First-principles data

Task: estimate the SevenNet-l3i5 (machine-learned potential) result for Cs₂AgPbF₆ (Fm3̄m).
Answer: formation energy -2.25 eV per atom